First-principles data

According to transition-state theory on r2SCAN+rVV10, the reaction SiH3(NiPr2) → SiH3* + NiPr2* (SiH3(NiPr2) = (diisopropylamino)silane) at a full inhibitor layer of butanethiol (bound by BuSH → C4H9S* + ½ H2; 6.1 per nm²), less one molecule per cell, on bare W(110) (1.48 nm² cell, gas at 10 Pa) (remark: not checked against measurements; from a constrained structure, not a true saddle; the final products' energy is unknown; the reference layer relaxed to a lower form; with estimated vibrations) has a log10(net TOF / s⁻¹) at 150 °C, without competing reactions of -43.0, a log10(net TOF / s⁻¹) at 250 °C, without competing reactions of -35.1 and a log10(net TOF / s⁻¹) at 350 °C, without competing reactions of -29.7.
According to transition-state theory on optB88-vdW//r2SCAN+rVV10, the reaction Ru(EtCp)2 → Ru(EtCp)* + EtCp* (Ru(EtCp)2 = bis(ethylcyclopentadienyl)ruthenium) at a full inhibitor layer of butylsilane (bound by SiH3(nBu) → SiC4H11* + ½ H2; 6.1 per nm²) on clean copper (111) surface (1.48 nm² periodic slab, gas held at 10 Pa) (remark: not checked against measurements; a surface atom is drawn up, over an unknown barrier; from a constrained structure, not a true saddle; its electronic state is in doubt; the final products' energy is unknown; with estimated vibrations) has a log10(net TOF / s⁻¹) at 150 °C, without competing reactions of -51.7, a log10(net TOF / s⁻¹) at 250 °C, without competing reactions of -41.9 and a log10(net TOF / s⁻¹) at 350 °C, without competing reactions of -35.3.
According to transition-state theory on HSE06-D3(BJ)//r2SCAN+rVV10, the reaction O-[C3H9Si]* + ZnEt2 → O-ZnEt* + [C3H9Si]Et (ZnEt2 = diethylzinc) at a full inhibitor layer of (dimethylamino)trimethylsilane (bound by SiMe3(NMe2) + H* → SiC3H9* + C2H7N; 2.5 per nm²), less one molecule per cell, on a-HfO<sub>2</sub> with an OH site density of 6.7 sites/nm² (1.19 nm² periodic slab, gas held at 10 Pa) (remark: not checked against measurements; one patch of a glass that a learned potential made; with estimated vibrations) has a log10(net TOF / s⁻¹) at 150 °C, without competing reactions of -13.8, a log10(net TOF / s⁻¹) at 250 °C, without competing reactions of -11.2 and a log10(net TOF / s⁻¹) at 350 °C, without competing reactions of -9.5.
According to transition-state theory on rev-vdW-DF2//r2SCAN+rVV10, the reaction Ru(EtCp)2 → C14H17Ru* + H* (by C-H scission, on the surface's metal atoms; Ru(EtCp)2 = bis(ethylcyclopentadienyl)ruthenium) at a full inhibitor layer of methanesulfonic acid (bound by MeSO3H → CH3SO3* + ½ H2; 5.6 per nm²) on bare TiN(100) slab (1.78 nm² periodic slab, gas held at 10 Pa) (remark: not checked against measurements; a surface atom is drawn up, over an unknown barrier; from a constrained structure, not a true saddle; its electronic state is in doubt; the final products' energy is unknown; with estimated vibrations) has a log10(net TOF / s⁻¹) at 150 °C, without competing reactions of -74.3, a log10(net TOF / s⁻¹) at 250 °C, without competing reactions of -60.3 and a log10(net TOF / s⁻¹) at 350 °C, without competing reactions of -50.7.
At the transition-state theory on HSE06-D3(BJ)//r2SCAN+rVV10 level, the reaction O-[C10H23Si]* + Hf(NMe2)4 → O-Hf(NMe2)3* + [C10H23Si]NMe2 (Hf(NMe2)4 = tetrakis(dimethylamido)hafnium) at a full inhibitor layer of (dimethylamino)dimethyl(octyl)silane (bound by SiMe2(nOct)(NMe2) + H* → SiC10H23* + C2H7N; 2.8 per nm²), less one molecule per cell, on a-SiO<sub>2</sub> with an OH site density of 4.1 sites/nm² (1.45 nm² periodic slab, gas held at 10 Pa) (remark: not checked against measurements; a higher saddle may lie on the way; an unconfirmed saddle; one patch of a glass that a learned potential made; other bonds change too; the reference layer relaxed to a lower form; the separated products may be too high; the slab has a lower form; with estimated vibrations) shows a log10(net TOF / s⁻¹) at 150 °C, without competing reactions of -28.1, a log10(net TOF / s⁻¹) at 250 °C, without competing reactions of -24.0 and a log10(net TOF / s⁻¹) at 350 °C, without competing reactions of -21.1.
At the transition-state theory on rev-vdW-DF2//r2SCAN+rVV10 level, the reaction Ru(EtCp)2 → C14H17Ru* + H* (by C-H scission; Ru(EtCp)2 = bis(ethylcyclopentadienyl)ruthenium) at a full inhibitor layer of imidazole (bound by imidazole → C3H3N2* + ½ H2; 4.4 per nm²) on bare Ru(0001) (1.57 nm² cell, gas at 10 Pa) (remark: not checked against measurements; assumes that the H is carried off; the inhibitors move aside, over an unknown barrier; the top may be a constrained point on the way into the layer; with estimated vibrations) shows a log10(net TOF / s⁻¹) at 150 °C, without competing reactions of -15.9, a log10(net TOF / s⁻¹) at 250 °C, without competing reactions of -13.2 and a log10(net TOF / s⁻¹) at 350 °C, without competing reactions of -11.3.